{"formula": "V_O with added N near the a-SiO₂/a-InGaZnO₄ interface (model 2)", "case": "0.5 Å into the a-InGaZnO₄ from interface 1", "xc": "HISS", "remark": "one site in one model; one charge is only metastable; includes a wider rearrangement of the stack; an unsure charge correction; the same calculation in HSE06 missed its lab check", "transition level above valence band of amorphous InGaZnO4 (+4/+3) [eV]": 4.74}